First-principles data

LC-ωPBE-D3(BJ)/SMD//B3LYP-D4 predicts that the wet-etch step in which aqueous OH⁻ breaks the Sc-O bond of the Sc2O3 cluster model Sc(OH)F(H2O)-OSc(OH)2(H2O) (3 further explicit waters, etchant at 1 mol/L, hydrolysis) (remark: this method missed its lab check; the metal has fewer neighbors than in many solids, so may react far more easily than its film; the metal may hold too few waters; ωB97M-V's barriers on metals are below measured ones; forms with a further bridge, which can be much lower, were left out) has a largest free energy barrier at 25 °C measured from the reactants or any preceding minimum of 33.2 kJ mol⁻¹ and a log10 of the reaction rate per bond in 1/s from the Eyring equation at 25 °C with 1 M etchant of 7.0. r2SCAN-D4/SMD//B3LYP-D4 gives F⁻-mediated hydrolysis of the Si–O linkage in the SiO2 model compound SiF3-OSiH3 under aqueous conditions (3 further explicit waters, etchant at 1 mol/L, an alternative to the lowest path found, associative path) (remark: this method missed its lab check; rough, as a constrained structure stands in for a saddle) a largest free energy barrier at 25 °C measured from the reactants or any preceding minimum of 36.4 kJ mol⁻¹. PBE0-D3(BJ)/SMD//B3LYP-D4 gives the wet-etch step in which aqueous H2O2 breaks the Sn-O bond of the SnO2 cluster model Sn(OH)3-OSn(OH)3 while keeping its own O-O bond (3 further explicit waters, etchant at 1 mol/L, a path on which the metal first binds the new group) (remark: this method missed its lab check; the metal has fewer neighbors than in many solids, so may react far more easily than its film; the metal may hold too few waters; ωB97M-V's barriers on metals are below measured ones; forms with a further bridge, which can be much lower, were left out) a largest free energy barrier at 25 °C measured from the reactants or any preceding minimum of 37.6 kJ mol⁻¹ and a log10 of the reaction rate per bond in 1/s from the Eyring equation at 25 °C with 1 M etchant of 6.2. ωB97M-V/SMD//B3LYP-D4 predicts that the wet-etch step in which aqueous NH2O⁻ breaks the Ge-Si bond of the SiGe cluster model GeH2(OH)-SiH3 (3 further explicit waters, etchant at 1 mol/L, associative path) (remark: this method missed its lab check; ωB97M-V's barriers for Ge and SiGe are far above those from measured etch rates) has a largest free energy barrier at 25 °C measured from the reactants or any preceding minimum of 81.1 kJ mol⁻¹, a log10 of the reaction rate per bond in 1/s from the Eyring equation at 25 °C with 1 M etchant of -1.4 and a dilute-limit log k at 25 °C (k = second-order Eyring rate constant per bond in M⁻¹ s⁻¹) of -1.4.